Task: estimate the r²SCAN+rVV10 result for the reaction P-O + CH3OH → P-OCH3 + H-O of one molecule with one P-O bond in Si$_{28}$B$_6$P$_4$O$_{75}$ glass (a borophosphosilicate with Si, B and P in the atomic proportions 14:3:2) (at one 1.56 Å bond picked for a low transition state, with the attacked P bonded to 4 O, and the leaving O to 1 P and 1 Si at an angle of 147° to the bond) (remark: the glass is a bond-switching model).
Answer: ZPVE contribution to the reactant-complex energy (w.r.t. the infinitely separated molecule and glass) 0.05 eV and zero-point energy correction to the reaction energy (relative to the free gas and the empty glass) 0.06 eV

Task: estimate the r²SCAN+rVV10 result for the reaction B-N + CH3OH → B-OCH3 + H-N of one molecule with one B-N bond in amorphous SiBCN with 8% H (modelled as Si28B24N54C8H10) (at one 1.46 Å bond picked for a low transition state, with the attacked B bonded to 2 N and 1 C, and the leaving N to 1 B and 2 Si at angles of 109° and 114° to the bond) (remark: the glass is a bond-switching model; this glass's gap and easiest reactions may be those of defects).
Answer: ZPVE contribution to the reactant-complex energy (w.r.t. the infinitely separated molecule and glass) 0.08 eV

Task: estimate the r²SCAN+rVV10 result for the reaction Y-O + H2 → Y-H + H-O of one molecule with one Y-O bond in amorphous Y2O3 (at one 2.28 Å bond picked for a low product, with the attacked Y bonded to 6 O, and the leaving O to 4 Y at angles of 89°, 100° and 134° to the bond) (remark: a learned potential made the glass).
Answer: ZPVE contribution to the reactant-complex energy (w.r.t. the infinitely separated molecule and glass) 0.17 eV

Task: estimate the r²SCAN+rVV10 result for the reaction Ge-Se + NH3 → Ge-NH2 + H-Se of one molecule with one Ge-Se bond in GeSe with an amorphous structure (at one 2.5 Å bond picked for a low transition state, with the attacked Ge bonded to 2 Se, and the leaving Se to 2 Ge at an angle of 93° to the bond) (remark: a learned potential made the glass).
Answer: ZPVE contribution to the reactant-complex energy (w.r.t. the infinitely separated molecule and glass) 0.12 eV

Q: What does r²SCAN+rVV10 give for the reaction Ge-Se + H2S → Ge-SH + H-Se of one molecule with one Ge-Se bond in GeSe$_2$ with an amorphous structure (at one 2.4 Å bond picked for a low transition state, with the attacked Ge bonded to 4 Se, and the leaving Se to 2 Ge at an angle of 81° to the bond) (remark: a learned potential made the glass)?
A: The ZPVE contribution to the reactant-complex energy (w.r.t. the infinitely separated molecule and glass) is 0.05 eV, the transition-state ΔZPE with respect to the free molecule and the bare glass is 0.00 eV and the zero-point energy correction to the reaction energy (relative to the free gas and the empty glass) is 0.03 eV.

Task: estimate the r²SCAN+rVV10 result for the reaction S-S + HBr → S-Br + H-S of one molecule with one S-S bond in GeS$_2$ with an amorphous structure (at one 2.06 Å bond picked for a low product, with the attacked S bonded to 1 S and 1 Ge, and the leaving S to 1 S and 1 Ge at an angle of 114° to the bond) (remark: a learned potential made the glass).
Answer: ZPVE contribution to the reactant-complex energy (w.r.t. the infinitely separated molecule and glass) 0.02 eV, transition-state ΔZPE with respect to the free molecule and the bare glass 0.07 eV and zero-point energy correction to the reaction energy (relative to the free gas and the empty glass) 0.07 eV

Q: What does r²SCAN+rVV10 give for the reaction Si-O + CH3OH → Si-OCH3 + H-O of one molecule with one Si-O bond in porous low-k organosilicate glass (SiCOH) with two methyl groups per three Si atoms (simulated as Si$_{27}$C$_{18}$O$_{45}$H$_{54}$) (at one 1.61 Å bond picked for a low transition state, with the attacked Si bonded to 4 O, and the leaving O to 2 Si at an angle of 148° to the bond) (remark: the glass is a bond-switching model)?
A: The ZPVE contribution to the reactant-complex energy (w.r.t. the infinitely separated molecule and glass) is 0.05 eV, the transition-state ΔZPE with respect to the free molecule and the bare glass is -0.04 eV and the zero-point energy correction to the reaction energy (relative to the free gas and the empty glass) is 0.06 eV.

Q: What does r²SCAN+rVV10 give for the reaction Si-O + HBr → Si-Br + H-O of one molecule with one Si-O bond in MgSiO$_3$ with an amorphous structure (at one 1.64 Å bond picked for a low transition state, with the attacked Si bonded to 4 O, and the leaving O to 2 Si and 1 Mg at angles of 124° and 130° to the bond) (remark: a learned potential made the glass; other bonds change too)?
A: The ZPVE contribution to the reactant-complex energy (w.r.t. the infinitely separated molecule and glass) is 0.08 eV and the zero-point energy correction to the reaction energy (relative to the free gas and the empty glass) is 0.15 eV.

Q: What does r²SCAN+rVV10 give for the reaction Te-O + NH3 → Te-NH2 + H-O of one molecule with one Te-O bond in TeO$_2$ with an amorphous structure (at one 2.03 Å bond picked as typical, with the attacked Te bonded to 4 O, and the leaving O to 2 Te at an angle of 123° to the bond) (remark: a learned potential made the glass; other bonds change too)?
A: The ZPVE contribution to the reactant-complex energy (w.r.t. the infinitely separated molecule and glass) is 0.12 eV.

Q: What does r²SCAN+rVV10 give for the reaction Si-O + HCl → Si-Cl + H-O of one molecule with one Si-O bond in amorphous SiOCN containing 11 atomic percent hydrogen (modeled as Si$_{40}$O$_{40}$N$_{18}$C$_{10}$H$_{14}$) (at one 1.63 Å bond picked for a low transition state and for a low product, with the attacked Si bonded to 4 O, and the leaving O to 2 Si at an angle of 144° to the bond) (remark: the glass is a bond-switching model)?
A: The ZPVE contribution to the reactant-complex energy (w.r.t. the infinitely separated molecule and glass) is 0.05 eV, the transition-state ΔZPE with respect to the free molecule and the bare glass is 0.07 eV and the zero-point energy correction to the reaction energy (relative to the free gas and the empty glass) is 0.14 eV.

Q: What does r²SCAN+rVV10 give for the reaction Zr-O + CH3OH → Zr-OCH3 + H-O of one molecule with one Zr-O bond in ZrO$_2$ with an amorphous structure (at one 2.18 Å bond picked for a low product, with the attacked Zr bonded to 6 O, and the leaving O to 4 Zr at angles of 100°, 103° and 106° to the bond) (remark: a learned potential made the glass; other bonds change too)?
A: The ZPVE contribution to the reactant-complex energy (w.r.t. the infinitely separated molecule and glass) is 0.11 eV.

Q: What does r²SCAN+rVV10 give for the reaction Si-N + H2 → Si-H + H-N of one molecule with one Si-N bond in Hf$_2$Si$_2$O$_5$N$_2$ with an amorphous structure (at one 1.69 Å bond picked as typical, with the attacked Si bonded to 2 O and 2 N, and the leaving N to 3 Si at angles of 120° and 151° to the bond) (remark: a learned potential made the glass)?
A: The ZPVE contribution to the reactant-complex energy (w.r.t. the infinitely separated molecule and glass) is 0.09 eV.